MnB2 (space group P6/mmm, No. 191) by DFT (PBEsol) => lattice constant a 2.987 Å, lattice constant c 2.881 Å; vs expt.: a = 3.009, c = 3.037 Å (hexagonal)
WRuO5 (space group Amm2, No. 38), (1 1 0) surface, 5.4 Å thick film by DFT (PBEsol) => electron affinity 6.0 eV
RuB (space group Immm, No. 71), (0 1 0) surface, 9.8 Å thick film by hybrid DFT (HSE06) => work function 5.5 eV
Sn5Cu6Au (space group P-6m2, No. 187) by HSEsol => density of states within about 0.4 eV of the Fermi level 0.304 states/eV per atom
Sn4Pb2S3Se3 (space group P-3m1, No. 164), (10-10) surface, 10.8 Å thick film by HSE12 => calculated smallest direct gap 0.886 eV
FeW2B2 (space group P4/mbm, No. 127), Cu-on-Fe substitution (Cu_{Fe}), 1/6 substitution by DFT (PBEsol) => substitution energy 1.1 eV
AuCsC2 (space group P4/mmm, No. 123), (1 1 0) surface, 6.7 Å thick film by r²SCAN+rVV10+SOC => electron affinity 2.4 eV
ZrHf3Sc4N8 (space group R-3m, No. 166), P-on-N substitution (P_{N}) (next to 2 Hf, 3 Sc and 1 Zr), 1/16 substitution by hybrid DFT (HSE06) (remark: doubtful: it includes the strain energy of another functional's geometry) => substitution energy 3.4 eV
C40 MoSi2 by hybrid DFT (HSE06) => calculated widest gap near the Fermi level 0.565 eV, calculated gap between filled and empty levels 0.565 eV
alpha-quartz SiO2 (space group P3121), neutral Cu interstitial, 27-atom cell, O-rich by DFT (PBEsol) => formation energy 4.5 eV
bcc Mo, substitutional Si dopant (Si_{Mo}), 1/32 substitution by OFR2 => density of states within about 0.4 eV of the Fermi level 0.623 states/eV per atom
Cu2ZnHfS4 (space group P-42m) by DFT (r2SCAN) => formation energy -1.0 eV per atom
Al2InNP2 (space group Imm2, No. 44) by MACE-MPA-0 (machine-learned potential) => bulk modulus 100 GPa
ordered Hf0.5Zr0.5Ge (space group Pmc21, No. 26) by DFT (r2SCAN) => volume 18 Å³ per atom
β-Cu4Ti, (0 0 1) surface, 19.2 Å thick film by DFT (PBEsol) => work function 4.9 eV
SnHf3Se6Te2 (space group Cm, No. 8), sheet, 1L by HSE06+D3(BJ) (remark: doubtful: it includes the strain energy of another functional's geometry) => formation energy -0.9 eV per atom
GaNbF6 (space group P312, No. 149), neutral missing F atom (v_{F}), 24-atom host supercell by HISS => calculated gap between filled and empty levels 3.012 eV, net spin moment of the cell 1 μB
GaCu2Y3Mg3 (space group P-62m, No. 189) by DFT (PBEsol) (remark: without LO-TO splitting) => highest zone-center phonon 271 cm⁻¹
RhSbO4 (space group I41md, No. 109), (1 1 0) surface, 11.6 Å thick film by DFT (r2SCAN) => ionization energy 6.5 eV
Al2Mn3B2 (space group Cmmm, No. 65), neutral missing Mn atom (v_{Mn}) (6-fold site), pure-element reservoirs, 35-atom supercell by DFT (r2SCAN) (remark: doubtful) => formation energy 1.1 eV
RuNb3 (space group P4/mmm, No. 123) by SG4 => density of states within about 0.4 eV of the Fermi level 0.634 states/eV per atom
Ir2Ba2BGe2 (space group C2/m, No. 12), (0 1 0) surface, 10.7 Å thick film by r²SCAN+SOC => density of states within about 0.2 eV of the Fermi level 0.409 states/eV per atom
TlNa2As (space group P21/m, No. 11), (0 1 0) surface, 9.1 Å thick film by DFT (r2SCAN) => electron affinity 2.9 eV
ScLaO3 (space group P-6m2, No. 187), (11-20) surface, 14.8 Å thick film by DFT (r2SCAN) => ionization energy 5.0 eV